First-principles data

ordered Bi2S1.5Se1.5 (space group Pm, monoclinic), sheet, 2 layers by r²SCAN+rVV10 (remark: doubtful) -> electron affinity 4.3 eV
gallium telluride (space group R3m, rhombohedral), sheet, 1 layer by DFT-LDA -> ionization potential 5.6 eV [expt.: GaTe (C2/m): ionisation energy 4.95 eV]
MoSSe, neutral S vacancy (V_S) in a sheet, 36-atom cell by GGA-PBEsol (remark: doubtful) -> electron affinity 4.8 eV
Ti3MoN2 (space group Imm2, orthorhombic) by r²SCAN -> formation energy -1.2 eV per atom
TaCu (space group R-3m) by GGA-PBE -> volume 16 Å³ per atom
antiperovskite lithium oxychloride, neutral O vacancy (V_O), 40-atom cell by r²SCAN -> calculated widest gap near the Fermi level 3.139 eV, calculated gap between filled and empty levels 2.161 eV
LiGdSe2 (space group R-3m), neutral Gd-on-Li antisite, 28-atom cell, from the pure elements by PET-OMat-S (machine-learned potential) -> formation energy -1.0 eV
wurtzite gallium phosphide(11-20), 7.7 Å film by GGA-PBEsol -> surface energy 0.8 J/m² [expt.: GaP (F-43m): surface energy 2 J/m² (single crystal, (111) face, indentation bend fracture)]
Hf2ZrS3Se3, sheet by r²SCAN -> electron affinity 5.1 eV
Si5C3Sn2 (space group Cm, monoclinic) by GGA-PBE -> mean distance from Sn to its 4 nearest neighbours 2.911 Å
β-bismuth monoiodide (space group C2/m, monoclinic), neutral I vacancy (V_I) (site 1 of 2), 24-atom cell, Bi-rich by PBE+D3(BJ) (remark: doubtful) -> formation energy 1.3 eV
SrCaScVO6 (space group I-4) by LAK (remark: doubtful) -> hole mass (harmonic mean over directions) 1.645 m_e
ordered KNaSi0.25Ge0.75As2 (space group C2, monoclinic) by TPSS -> hole mass (harmonic mean over directions) 1.468 m_e
iron, (001) film, about 13 Å thick by WC -> work function 3.5 eV
In4GaSb5 (space group R3m) by GGA-PBEsol -> formation energy -0.1 eV per atom
Sc2BiAlO6 (space group R3), neutral Bi vacancy, 40-atom cell by GGA-PBE -> net spin moment of the cell 1 μB, largest spin moment on one atom 0.144 μB
tetragonal barium peroxide(001) (space group I4/mmm, tetragonal), 10.1 Å film by GGA-PBEsol -> electron affinity 2.2 eV
LiFeO2 (space group R-3m) by GGA-PBEsol -> calculated band gap 0.0 eV
magnesium metagermanate(100) (space group C2/m, monoclinic), 18.5 Å film by GGA-PBEsol -> mean distance to the nearest neighbour 1.810 Å, distance between the film's outermost nuclei 18.37 Å, shortest distance between two atoms 1.718 Å
LiCd (space group P-6m2, hexagonal), substitutional Mg impurity at the Cd site (Mg_Cd), 1 in 18 by GGA-PBE -> density of states within about 0.4 eV of the Fermi level 0.391 states/eV per atom
Si3GeSn2(100) (space group Imm2, orthorhombic), 8.2 Å film, hydrogen-capped by HSE06@PBE -> ionization potential 4.8 eV
MgFeF4 (space group Cmmm) by GGA-PBEsol -> formation energy -2.7 eV per atom
niobium monocarbide(110) (space group F-43m, cubic), 3.4 Å film by GGA-PBE -> surface energy 2.1 J/m² [expt.: NbC (Fm-3m): mean surface energy 2.35 J/m²]
SnSSe (space group P63mc), sheet, 2 layers by DFT-LDA (remark: doubtful) -> ionization potential 6.5 eV